crystal, space group, functional, calculated energy band gap [eV], experimental value
BaPb2Cl6, P-31m, HSEsol, 4.4, -
RhAsS, Pmn21, r2SCAN meta-GGA, 0.3, RhAsS (phase not stated): band gap 1.2 eV
TlPdNb2O8, P-1, r2SCAN meta-GGA, 1.0, -
SrAc2ThO6, P-3m1, r2SCAN meta-GGA, 4.1, -